Calculated properties

| formula | symmetry | functional | magnetization M [Bohr magnetons per atom] |
|---|---|---|---|
| Ca5Ga3 | I4/mcm | r2SCAN | 0.02 |
| Y2CoIrB2N2 | P-4m2 | r2SCAN | 0.03 |
| Mn₂Ni₉Te | P4/mmm | r2SCAN | 1.04 |
| Ba12GaSi3S20 | Pm | r2SCAN+rVV10 | 0.00 |